Computed values

With HSEsol, we obtain for NbSi2C3 (P3m1) a computed band gap of 0.00 eV.

Calculations on rubidium hexafluorotantalate (Fm-3m) (+1% uniaxial strain along [001]) with SG4 yield an energy relative to the unstrained cell of -0.039 meV/atom and a uniaxial stress, positive in tension of 0.272 GPa.

With MACE-MPA-0 (machine-learned potential), we obtain for Zn3Ga5 (R-3m) (remark: without LO-TO splitting) a highest zone-center phonon of 182 cm⁻¹.

Calculations on ordered CuGaS0.5Te1.5 (C2) with HSE06 yield a formation energy of -0.48 eV per atom.

With LDA, we obtain for NbPt3 (P63/mmc) a density of states within about 0.2 eV of the Fermi level of 0.633 states/eV per atom.

Calculations on CuInGeTe3Se (P1) with PET-OMAD-S (machine-learned potential) yield a volume of 28.4 Å³ per atom.

With HSE06, we obtain for WV3N4 (P3m1) a density of states within about 0.2 eV of the Fermi level of 0.404 states/eV per atom, a shear modulus (Hill average) of 63.21 GPa, a Young's modulus (Hill average) of 176.6 GPa, an elastic constant C11 of 352.0 GPa, an elastic constant C12 of 208.2 GPa and an elastic constant C13 of 239.0 GPa.

With CAM-B3LYP, we obtain for monoclinic silver carbonate (at 7.5 GPa) a computed band gap of 5.32 eV. As measured, Ag2CO3 (monoclinic, P21/m) at ambient pressure has a band gap of 2.5 eV.